First-principles data

Calculations on an unsupported 3-cation-layer (111) slab cleaved from ferroelectric o-HfO2 (Pca21) (polar axis c, with 1 × (OH⁻ added on the positive face and H⁺ added on the negative face) per 45 Å² cell) with r2SCAN+rVV10 (remark: not checked against measurements) yield a surface stress along the 7.11 Å cell edge (tensile positive) of 5.45 N/m, a τ⊥ (surface stress normal to the 7.11 Å cell edge, tension positive) of 3.01 N/m and an absolute in-plane shear surface stress parallel to the 7.11 Å cell edge of 0.11 N/m.